Within r2SCAN+rVV10, Ta₃VSe₈ (space group R3̄m) is found to have an electrons per atom (filled shells, Ta 5d) of 3.8, an electrons per atom (filled shells, V 3d) of 3.8, a band centre from the Fermi level (filled shells, V 3d) of -1.78 eV, an electrons per atom (filled shells, Se 4p) of 4.4 and a band centre from the Fermi level (filled shells, Se 4p) of -3.46 eV. Mg₂AgIn (space group P4/mmm) was studied in r2SCAN meta-GGA, where its electrons per atom (filled shells, Ag 4d) equals 9.9, its band centre from the Fermi level (filled shells, Ag 4d) equals -5.61 eV, its electrons per atom (filled shells, In 5s) equals 1.5, its band centre from the Fermi level (filled shells, In 5s) equals -5.48 eV, its electrons per atom (filled shells, In 5p) equals 2.9 and its band centre from the Fermi level (filled shells, In 5p) equals -3.02 eV. NaMnGeF₅ (space group C2/c) was studied in r2SCAN+U, where its electrons per atom (filled shells, Mn 3d) equals 5.1, its band centre from the valence band top (filled shells, Mn 3d) equals -1.73 eV, its electrons per atom (filled shells, Ge 4s) equals 1.7, its band centre from the valence band top (filled shells, Ge 4s) equals -4.27 eV, its electrons per atom (filled shells, Ge 4p) equals 0.9 and its band centre from the valence band top (filled shells, Ge 4p) equals -4.53 eV. MnAm(SeO₃)₂Cl (space group P1̄) was studied in r2SCAN+U, where its electrons per atom (filled shells, Mn 3d) equals 5.1, its band centre from the valence band top (filled shells, Mn 3d) equals -3.01 eV, its electrons per atom (filled shells, Am 6d) equals 1.1, its band centre from the valence band top (filled shells, Am 6d) equals -4.55 eV, its electrons per atom (filled shells, Am 5f) equals 6.2 and its band centre from the valence band top (filled shells, Am 5f) equals -0.56 eV.